First-principles data

Formula & Theory & Result \\
\hline
Ag (100) (Fm$\bar{3}$m)/TaVO$_5$ (100) (Pnma) & r2SCAN+rVV10 & shortest distance across 2.31 Å; interface dipole -1.66 eV \\
SrPd$_2$ (100) (Fd$\bar{3}$m)/InP (110) (F$\bar{4}$3m) & r2SCAN+rVV10 & shortest distance across 2.29 Å; interface dipole -1.79 eV \\
Ta$_5$Ge$_3$ (110) (I4/mcm)/GaF$_3$ (01$\bar{1}$2) (R$\bar{3}$c) & r2SCAN+rVV10 & shortest distance across 1.99 Å; interface dipole -1.93 eV \\
TaO$_2$ (110) (P4$_2$/mnm)/CaAgP (10$\bar{1}$0) (P$\bar{6}$2m) & r2SCAN+rVV10 & shortest distance across 2.19 Å; interface dipole 1.71 eV \\
La (0001) (P6$_3$/mmc)/CaF$_2$ (111) (Fm$\bar{3}$m) & r2SCAN+rVV10 & shortest distance across 2.59 Å; interface dipole 1.44 eV \\
CoSi$_2$ (111) (Fm$\bar{3}$m)/MgAl$_2$Se$_4$ (0001) (R$\bar{3}$m) & r2SCAN+rVV10 & shortest distance across 3.48 Å; interface dipole 0.703 eV \\
NiMnSb (110) (F$\bar{4}$3m)/XeIF$_7$ (112) (I4/m) & r2SCAN+rVV10 & shortest distance across 1.87 Å; interface dipole -2.01 eV \\
Nb$_5$Te$_4$ (100) (I4/m)/ZnTe (110) (F$\bar{4}$3m) & r2SCAN+rVV10 & shortest distance across 3.01 Å; interface dipole -0.0854 eV \\
MoTe$_2$ (001) (P2$_1$/m)/InSe (0001) (R3m) & r2SCAN+rVV10 & shortest distance across 3.82 Å; interface dipole -0.0917 eV \\
NbPd$_3$ (001) (I4/mmm)/Bi$_2$Se$_3$O$_{10}$ (100) (C2/c) & r2SCAN+rVV10 & shortest distance across 1.94 Å; interface dipole -1.29 eV \\
Fm-3m Al(100) on Fm-3m SrSe(100) & r2SCAN+rVV10 & shortest distance across 2.67 Å; interface dipole 1.20 eV \\
Y$_2$C (10$\bar{1}$4) (R$\bar{3}$m)/GaSb (110) (F$\bar{4}$3m) & r2SCAN+rVV10 & shortest distance across 2.02 Å; interface dipole -1.42 eV \\
Ta$_2$N (0001) (P$\bar{3}$1m)/LaAlO$_3$ (0001) (R$\bar{3}$c) & r2SCAN+rVV10 & shortest distance across 1.97 Å \\
FeAl$_6$ (001) (Cmcm)/InGaN$_2$ (010) (Pmc2$_1$) [wurtzite (10-10)] & r2SCAN+rVV10 & shortest distance across 1.79 Å; interface dipole -0.0715 eV \\
Nb$_3$Pt (100) (Pm$\bar{3}$n)/K$_2$S$_3$ (010) (Cmc2$_1$) & r2SCAN+rVV10 & shortest distance across 2.44 Å; interface dipole 0.372 eV \\
LuIr$_2$ (111) (Fd$\bar{3}$m)/CaIn$_2$P$_2$ (0001) (P6$_3$/mmc) & r2SCAN+rVV10 & shortest distance across 2.58 Å; interface dipole -0.429 eV \\
Pt (110) (Fm$\bar{3}$m)/GaAs (110) (F$\bar{4}$3m) & r2SCAN+rVV10 & shortest distance across 2.36 Å; interface dipole 0.669 eV \\
Mo (110) (Im$\bar{3}$m)/LiTa$_3$O$_8$ (110) (C2/c), coincidence cell 2 & r2SCAN+rVV10 & shortest distance across 2.07 Å; interface dipole -1.17 eV \\
Pd$_4$S (110) (P$\bar{4}$2$_1$c)/RbF (100) (Fm$\bar{3}$m) & r2SCAN+rVV10 & shortest distance across 2.17 Å; interface dipole 2.27 eV \\
SeO$_2$ (100) (P4$_2$/mbc)/SiO$_2$ (10$\bar{1}$0) (P3$_2$21) & r2SCAN+rVV10 & shortest distance across 1.64 Å \\
TaN (10$\bar{1}$0) (P$\bar{6}$2m)/Ag (111) (Fm$\bar{3}$m) & r2SCAN+rVV10 & shortest distance across 2.39 Å \\
P42/mnm RuO2(110) on P42/mnm TiO2(110) & r2SCAN+rVV10 & shortest distance across 1.96 Å; interface dipole -0.788 eV \\
Ni$_5$Ge$_3$ (100) (C2)/Ca$_4$As$_2$O (001) (I4/mmm) & r2SCAN+rVV10 & shortest distance across 2.34 Å; interface dipole 1.69 eV \\
Yb (111) (Fm$\bar{3}$m)/TaB (010) (Cmcm) & r2SCAN+rVV10 & shortest distance across 2.99 Å \\